Simulation summary

formula & symmetry & case & functional & remark & result \\
\hline
2H-MoSe2 (P63/mmc) containing 2.0×10²¹ cm⁻³ substitutional I_Se defects (6.25% of Se sites) & - & bulk layered compound, periodic impurities in the neutral charge state, lattice vectors from r2SCAN+rVV10 before doping, SOC off & HSE06 on r2SCAN+rVV10 geometries & not checked against measurements; its carriers are neither clearly free nor bound; the conduction band edge is ill-defined & shift on doping of the fourth-lowest level into which the conduction band edge splits (majority spin) 0.173 eV; spectral weight of the fourth-lowest level into which the conduction band edge splits (majority spin) 13 % \\
pristine IrO2(110) & - & recoil ejection of O from the surface, PKA: outermost O with 2 O–Ir bonds to the surface, E_PKA = 5.914 eV, direction: outward normal, cell: 1.20 nm², temperature: 0 K, one trajectory & r2SCAN molecular dynamics & - & rise in potential energy 6.71 fs into the simulation 1.69 eV; rise in potential energy 15.31 fs into the simulation 3.58 eV; rise in potential energy 27.45 fs into the simulation 4.79 eV; rise in potential energy 41.66 fs into the simulation 5.22 eV; rise in potential energy 65.66 fs into the simulation 5.52 eV \\
indium gallium oxide (amorphous, 1 In per 2 Ga) & - & O atom (bonded to 2 In and 2 Ga; 2.55 Å from the defect) at an O vacancy (charge +2; the missing O was bonded to 1 In and 2 Ga; nearest metals Ga at 2.1 Å, Ga at 2.4 Å, Ga at 2.8 Å, In at 3.2 Å and Ga at 3.4 Å) & r2SCAN & not checked against measurements; a learned potential made the glass; includes a lasting rearrangement of the glass; without the cell's charged background, about 0.2 eV higher per unit of positive charge; with the core hole its sign may differ & initial-state O 1s core-level binding energy shift relative to the O average in the defect-free film 0.14 eV; change in the atom's initial-state O 1s binding energy on introducing the defect 0.35 eV \\
monoclinic InGaZnO4 & P2/m & (F_{O} + W_{In}) complex, cation-ordered cell, In site with 6 O neighbours (mean In–O 2.19 Å), O site with 1 Ga + 3 In neighbours (mean 2.15 Å), total moment 1 μB at q = +3 and 2 μB at q = +2 & DD-r2SCAN & the pair isn't bound at some charges; such barriers missed their lab check, and real ones can be far lower & Marcus electron-capture barrier, q = +3 0.00 eV; classical hole capture barrier at charge +2 from the configuration coordinate diagram 1.47 eV; activation barrier for capture of a hole at charge +2, Marcus model 0.62 eV \\
acac dissociation from adsorbed Ir(acac)(CO)2 into Ir(CO)2* + acac* on Al-precovered Ir(211) (4.4 Al/nm²) & - & 1.82 nm² cell, acac: acetylacetonate & harmonic transition-state theory on RPBE//rev-vdW-DF2 & an adsorbed state may be short-lived; no saddle, as the path falls straight to the products; may be too fast, as any rise to the separated fragments isn't counted & log10 of the forward rate coefficient in s⁻¹ at 200 °C 8.4; log10 of the forward rate coefficient in s⁻¹ at 300 °C 8.9; log10 of the forward rate coefficient in s⁻¹ at 400 °C 9.3 \\
aqueous conversion of [Fe(C6H6NO6)(H2O)2] (distorted octahedral, sextet, ligand bound by 1 amine N and 3 carboxyl O) to [Fe(C6H6NO6)(H2O)3] (capped octahedral, sextet, ligand bound by 1 amine N and 3 carboxyl O) & - & balanced by liquid water; ligand, in any protonation state: nitrilotriacetate & r2SCAN-D4/SMD//B3LYP-D4 with no outer waters & not checked against measurements & standard Gibbs energy difference (products − reactants) at 25 °C 3.4 kJ mol⁻¹ \\
reaction Si3H8* → SiH3SiH2* + SiH3* on Si-terminated tetragonal MoSi2(112) precovered with 8.1 Cl per nm² & - & simulation cell of 1.24 nm² in the surface plane & RPBE//rev-vdW-DF2 & the surface itself rearranges; the layer has a lower arrangement that the search missed; the layer rearranges into a higher form than its reference, and a lower one may exist; may include a further rebuilding of the surface; DFT didn't follow the whole path; the reactant is unbound in this method, so this means little & activation barrier relative to the adsorbed reactant 3.78 eV \\
amorphous InGaZnO_x (In/Ga/Zn molar ratio 2/1/3) & - & O atom (bonded to 1 In and 3 Zn at 2.02 to 2.26 Å), sample 5, generated by quenching, no defect introduced & HSE06 on r2SCAN geometries & such values missed their lab check; a learned potential made the glass & C_Q (e²qQ/h) of ¹⁷O 2.57 MHz \\
amorphous In-Ga-Zn oxide (In:Ga:Zn = 1:4:1) & - & O atom (neighbours Ga at 1.80 Å (which has 4 O), Ga at 1.94 Å (4 O), Zn at 1.97 Å (5 O)), defect-free, quenched sample 2, 1 eV broadening, energy scale calibrated to ZnO's measured peak & r2SCAN with half a core hole & such values missed their lab check; a learned potential made the glass & O K-edge absorption onset at a cross section of 0.25 Mb 532.54 eV; spectral centroid Ec of the oxygen K-edge absorption in the range 528 to 548 eV 539.47 eV; E_peak (O K-edge XAS, peak 1 of 3) 534.6 eV; energy of the 2nd of 3 maxima in the oxygen K-edge X-ray absorption spectrum 536.3 eV; E_peak (O K-edge absorption, peak 3 of 3) 540.1 eV \\
cubic-derived (Fm-3m) ZrO2 (111) film with 5 layers of metal ions and vacuum on both sides & - & per face and per 45 Å² cell: 2 O exchanged, each for 2 F & r2SCAN+rVV10 & not checked against measurements; the film left that phase as it relaxed, and what it became depends on the search & avg. cation Bader charge, cation layer no. 1 from surface, avg. of both faces 2.70 e; avg. cation Bader charge, cation layer no. 2 from surface, avg. of both faces 2.68 e; avg. cation Bader charge, cation layer no. 3 from surface, avg. of both faces 2.68 e \\
shorted metal-ferroelectric-metal structure of Pca2_1 HfO2(001) with Mo(110) as top and bottom electrodes & - & monodomain film of 8 cation layers, body-centered cubic molybdenum strained to match it, abrupt interfaces, cubic fluorite as the nonpolar reference & TASK on r2SCAN+rVV10 geometries & the same calculation in r2SCAN+rVV10 missed its lab check; includes any change in the interface's bonding & change in electron Schottky barrier height on polarization reversal (P away from minus toward the electrode) -0.47 eV \\
4H-SiC & - & Y_{Si} defect, at a cubic (k) Si lattice site, total spin moment 1 μB in the 0 charge state and 0 μB in the -1 charge state & DD-r2SCAN & - & acceptor ionization energy (0/-) 0.96 eV; (0/-) defect level below the bottom of the conduction band 2.54 eV \\